Simulation summary

[r2SCAN] amorphous InGaZnO4 of low density (4.75 g/cm³), O atom (bonded to 2 In and 1 Ga; 3.24 Å from the defect) at an O vacancy (charge 0; the missing O was bonded to 2 In and 1 Zn; nearest metals In at 2.1 Å, In at 2.2 Å, Zn at 2.5 Å, Zn at 2.8 Å and Zn at 3.6 Å) (remark: such values missed their lab check; a learned potential made the glass): ¹⁷O NMR quadrupolar coupling parameter C_Q = 5.99 MHz, electric-field-gradient (EFG) asymmetry η = 0.44